crystal & symmetry & method & result \\
\hline
Fr2YbI4 & I4/mmm & hybrid DFT (HSE06) & theoretical smallest direct band-gap energy Eg,dir 3.04 eV; theoretical band-gap energy (incl. SOC) 2.43 eV; theoretical minimum direct band gap with spin-orbit coupling 2.43 eV \\
ZrVIr intermetallic & Imma & DFT (r2SCAN) & 11 component of the elastic stiffness tensor in Voigt notation 296 GPa; 12 component of the elastic stiffness tensor in Voigt notation 122 GPa; 13 component of the elastic stiffness tensor in Voigt notation 209 GPa; 22 component of the elastic stiffness tensor in Voigt notation 423 GPa; 23 component of the elastic stiffness tensor in Voigt notation 128 GPa; 33 component of the elastic stiffness tensor in Voigt notation 317 GPa \\
CaPdGa6 intermetallic & P4/mmm & DFT (r2SCAN) & magnitude of the Pd quadrupole coupling constant 27.4 MHz; highest Pd NQR frequency 8.23 MHz \\
La2PdAuZn4 & Amm2 & DFT (r2SCAN) & optical absorption per unit volume of a small spherical particle in water between 400 and 700 nm 18 μm²/μm³; optical absorption per unit volume of a small spherical particle in water between 700 and 1350 nm 5.8 μm²/μm³ \\
FeRuPtGa intermetallic & F-43m & DFT (r2SCAN) & rigidity modulus 69.1 GPa; Young's modulus of elasticity 188 GPa; ν 0.36; calculated density 12.7 g/cm³; bulk modulus (K) 220 GPa; elastic anisotropy (universal index) 3.1 \\
CeF2O & P4/mmm & DFT (r2SCAN) & average volume per atom 22 Å3/atom \\
potassium silver mercury selenide (KAgHgSe2) & C2/m & r2SCAN+rVV10 & density of states effective mass for electrons 0.19 m_0; effective density of states in the conduction band at 300 K 2.2e+18 cm^-3; spacing of the two lowest CBs 1.23 eV; hole effective mass mp* 0.40 m_0; m*_DOS,h 1.3 m_0; NV (300 K) 3.7e+19 cm^-3 \\
cesium indium tin iodide (CsInSnI4) & I4mm & r2SCAN+rVV10 & electron mass m* in the basal (ab) plane 0.14 m_0; electron effective mass along c 7.4 m_0 \\